Computed values

LDA predicts that α-PbO$_{2}$-structured TiO$_{2}$ with 2 Gd replacing Ti and 1 vacant O site for every 8 formula units (fully optimized lattice, most stable atomic arrangement found) (remark: the same calculation in r2SCAN+rVV10 missed its lab check; the α-PbO2-type cell is probably only metastable; the α-PbO2-type cell is partly reconstructed; these methods wrongly put other TiO2 phases below rutile; the α-PbO2-type cell's phonons weren't tested) has a total-energy difference (this phase minus rutile) of -159.8 meV per formula unit. GGA-PBEsol predicts that anatase TiO2 with 4 Sc for Ti and 2 O vacancies in 8 formula units (lowest arrangement found, stress-free) (remark: the same calculation in r2SCAN+rVV10 missed its lab check; the rutile cell is probably only metastable; the anatase cell is partly reconstructed; these methods wrongly put other TiO2 phases below rutile) has a total-energy difference (this phase minus rutile) of -307.7 meV per formula unit. HSE06 on r2SCAN+rVV10 geometries gives the alpha-PbO$_{2}$-type polymorph of TiO$_{2}$ with 1 indium and 1 vanadium co-substituted for titanium in every 8 formula units (fully optimized lattice, most stable atomic arrangement found) (remark: the same calculation in r2SCAN+rVV10 missed its lab check; these methods wrongly put other TiO2 phases below rutile; the α-PbO2-type cell's phonons weren't tested) a total-energy difference (this phase minus rutile) of -31.8 meV per formula unit. r2SCAN+rVV10 predicts that α-PbO$_{2}$-structured TiO$_{2}$ with 2 Sc replacing Ti and 1 vacant O site for every 16 formula units (fully optimized lattice, most stable atomic arrangement found) (remark: this method missed its lab check; the rutile cell can't hold a distortion that may lower it; these methods wrongly put other TiO2 phases below rutile; the α-PbO2-type cell's phonons weren't tested) has a total-energy difference (this phase minus rutile) of 4.4 meV per formula unit.